DFT results

When AlW2Ta (space group Fm-3m) is calculated with BEEF-vdW, the formation energy is 0.13 eV per atom.

When Lu6TeSSe (space group Cm) is calculated with PET-OMat-S (machine-learned potential), the formation energy is -0.94 eV per atom.

When C28H24N2O4S4 (space group P-1) is calculated with r2SCAN+rVV10, the formation energy is -0.17 eV per atom.

When V4FeS4 (space group I4/m) is calculated with r2SCAN, the formation energy is -0.93 eV per atom.

When Zn4NaAs3 (space group R-3m) is calculated with PET-OMAD-S (machine-learned potential), the formation energy is -0.22 eV per atom.

We ran vdW-DF-C09 on Y6CP2S3 (space group C2/m) (remark: doubtful: it includes the strain energy of another functional's geometry) and found that its formation energy is -1.92 eV per atom.

We ran MACE-MPA-0 (machine-learned potential) on Ni4PdCo2Mn (space group Pmmm) and found that its formation energy is 0.02 eV per atom.

We ran r2SCAN+rVV10 on AlB3N3As (space group Pm) and found that its formation energy is -0.67 eV per atom.